First-principles data

- In2Ga5P5As2 in R3m: r²SCAN+rVV10 heat of formation -0.42 eV/atom
- Ga3Al2As3Sb2 in R3m: PET-OMat-S (machine-learned potential) heat of formation -0.25 eV/atom
- Al₂Mg₃N₄ in C2/c, monoclinic: PBE+D3 (remark: doubtful: it includes the strain energy of another functional's geometry) heat of formation -1.06 eV/atom
- As₂Se₃ in C2/m, monoclinic, 2D form, 1 layer: r²SCAN+D3(BJ) heat of formation -0.03 eV/atom
- Ti₂GeSiO₈ in C2, monoclinic: DFT (r2SCAN) heat of formation -2.78 eV/atom
- CdMgSi₂As₄ in I-4, tetragonal: SevenNet-0 (machine-learned potential) heat of formation -0.23 eV/atom
- Ga₂TeSe in P3m1, trigonal: r²SCAN+D3(BJ) (remark: doubtful: it includes the strain energy of another functional's geometry) heat of formation -0.52 eV/atom
- Na2Ag4NbBiTe8 in Amm2: PET-OMAD-S (machine-learned potential) heat of formation -0.12 eV/atom
- SnGeO₄ in I4₁md, tetragonal: MACE-MPA-0 (machine-learned potential) heat of formation -1.76 eV/atom
- CdSiO₃ in Cm, monoclinic: revPBE (remark: doubtful: it relaxed to a cell whose proportions differ from the given one's by over 8%) heat of formation -1.63 eV/atom [measured: CdSiO3 (monoclinic, P21/c): formation enthalpy = -1189 kJ/mol (298 K)]
- Si₂CGe in R3m, rhombohedral: revPBE (remark: doubtful: it includes the strain energy of another functional's geometry) heat of formation 0.42 eV/atom
- ZnCsBr₃ in P6₃/mmc, hexagonal: DFT (PBEsol) heat of formation -1.38 eV/atom
- Heusler AlRu₂Nb: PET-OMat-S (machine-learned potential) heat of formation -0.62 eV/atom
- AlGa₅Sb₆ in Pm, monoclinic: DFT-LDA heat of formation -0.12 eV/atom
- In2Ga2SSe3 in Cm, sheet, 1 layer: PET-OMAD-S+D3(BJ) (machine-learned potential) heat of formation -0.41 eV/atom
- rutile IrO₂: DFT (r2SCAN) heat of formation -0.95 eV/atom [measured: formation enthalpy = -250 kJ/mol]
- cubic SrF2 in Fm-3m: DFT-LDA (remark: doubtful: it includes the strain energy of another functional's geometry) heat of formation -4.18 eV/atom [measured: formation enthalpy = -1215 kJ/mol (298 K)]
- Cs2LiInCl6 in Fm-3m: DFT (PBEsol) heat of formation -1.72 eV/atom
- CuPt-ordered Ga₂AsSb: DFT (PBE) (remark: doubtful: it includes the strain energy of another functional's geometry) heat of formation -0.21 eV/atom
- NbPO₅ in P4/nmm, tetragonal: SevenNet-l3i5+D3(BJ) (machine-learned potential) heat of formation -2.42 eV/atom
- GeCrTe₃ in R-3, rhombohedral: DFT-LDA (remark: doubtful: it includes the strain energy of another functional's geometry) heat of formation -0.08 eV/atom
- Ni₃Pt₂ in C2/m, monoclinic: DFT-LDA heat of formation -0.04 eV/atom
- GeSb₂Te₄ in R3m, rhombohedral, 2D form, 1 layer: DFT-LDA heat of formation -0.05 eV/atom
- SnGe2Se3 in P3m1: DFT (PBE) (remark: doubtful: it includes the strain energy of another functional's geometry) heat of formation -0.28 eV/atom